Calculated properties

tritin tetroxide (Pbam), (100)-oriented surface, 14.6 Å slab
functional: DFT-r2SCAN
ionization energy: 5.37 eV

Rb<sub>2</sub>FeSe<sub>2</sub>O<sub>6</sub> (R-3m), neutral V<sub>Se</sub> center, supercell size: 44 atoms
functional: MS0
remark: doubtful
calculated widest gap near the Fermi level: 0.697 eV

BaIr<sub>2</sub>BAs (I4mm)
functional: r²SCAN-L
remark: doubtful: it includes the strain energy of another functional's geometry
formation energy: -0.62 eV/atom

KCuH<sub>2</sub> (I-42d), neutral V<sub>Cu</sub> center, supercell size: 32 atoms
functional: DFT-HSE06
calculated widest gap near the Fermi level: 3.032 eV
calculated gap between filled and empty levels: 0.000 eV

CsGaH4 (Pnma), (100) surface, 4.9 Å film
functional: vdW-DF-cx
ionization energy: 6.17 eV

RuRh3 (P4/mmm), (110) surface, 5.7 Å film
functional: DFT-PBEsol
surface energy: 3.00 J/m2

Ga<sub>2</sub>Se<sub>2</sub>Te (I4<sub>1</sub>md), Au<sub>Ga</sub> center, site fraction 1/16
functional: DFT (LDA)
calculated widest gap near the Fermi level: 1.230 eV
calculated gap between filled and empty levels: 0.103 eV

AuSnInSe<sub>3</sub> (Cmcm), Pb<sub>Sn</sub> center, site fraction 1/6
functional: DFT-HSE06
remark: doubtful: it includes the strain energy of another functional's geometry
substitution energy: -0.27 eV

Ga<sub>3</sub>BP<sub>4</sub> (P-4m2), Hg<sub>Ga</sub> center (site 2 of 2), site fraction 1/12
functional: DFT-PBEsol
remark: doubtful
net spin moment of the cell: 0.249 μB
largest spin moment on one atom: 0.028 μB

ZrSi2 (C2/c), Na substituting for Zr, 1 in 10
functional: optB88-vdW
remark: doubtful: it includes the strain energy of another functional's geometry
substitution energy: 3.25 eV

Ge<sub>2</sub>Bi<sub>2</sub>Te<sub>5</sub> (P1), neutral V<sub>Bi</sub> center (site 3 of 4), supercell size: 36 atoms
functional: DFT-PBEsol
mean outward shift of the defect site's first shell of neighbours: -0.209 Å
largest shift of a host atom: 1.017 Å

Rb<sub>2</sub>KCoH<sub>6</sub> (Fm-3m), Sr<sub>Rb</sub> center, site fraction 1/8
functional: SCAN
calculated widest gap near the Fermi level: 2.578 eV
calculated gap between filled and empty levels: 0.000 eV

NiCu<sub>5</sub> (Amm2), neutral V<sub>Cu</sub> center (site 1 of 5), supercell size: 36 atoms
functional: HISS
density of states within about 0.4 eV of the Fermi level: 0.256 states/eV per atom

GaAl<sub>2</sub>As<sub>2</sub>Sb (Imm2), (010)-oriented surface, 18.5 Å slab
functional: DFT (LDA)
ionization energy: 4.94 eV

HfTi<sub>3</sub>Mn<sub>2</sub> (P4/mmm), (101)-oriented surface, 5.7 Å slab
functional: PBEsol+DMFT
largest lasting moment of a d shell in the paramagnet: 3.084 μB
largest instantaneous moment of a d shell: 3.364 μB

Cs<sub>2</sub>ScCl<sub>5</sub> (P4/mmm), Hf<sub>Sc</sub> center, site fraction 1/4
functional: DFT-HSE06
remark: doubtful: it includes the strain energy of another functional's geometry
substitution energy: 2.47 eV